Computed values

## a-SiCN:H (39 at.% H, Si36N22C28H54), one Ne atom, energetically preferred site in one glass model, centered 2.54 Å from the nearest atom of the unperturbed network, closest approach Ne–H at 2.55 Å
r2SCAN on r2SCAN+rVV10 geometries results
remark: not checked against measurements; the glass is a bond-switching model
incorporation energy E_inc (free-gas reference, negative means bound): -0.06 eV